First-principles data

When the band of the Si-O stretch of OH bonded to Si (mixed with the motion of the slab's own bonds; 4 modes per cell) at the reacting site before the step O-H* + SiMe3(OMe) → O-SiMe2(OMe)* + CH4 on amorphous SiO2 surface with 4.1 OH groups per nm² (A_cell = 1.5 nm²) is calculated with DFT (PBEsol) (remark: one small patch, and a learned potential made the glass), the average length of the bonds undergoing the stretching vibration is 1.627 Å.